[r2SCAN on r2SCAN+rVV10 geometries] (0001) face of ruthenium with 25% of its hcp hollows filled by oxygen in a 2×2 superstructure, I atom (bonded to 3 Ru of the surface) of reacted SiH2I2 (split into HISi (on O and Ru), H (on Ru) and I (on Ru)), adsorption density 0.99 nm⁻² (remark: other products may be lower): Bader charge of I (ground state) = -0.12 e, Bader charge of I (with the core hole, counting its charge) = 0.10 e, adsorbate's gain of Bader electrons with the core hole (which overstates the charge transfer) = 0.81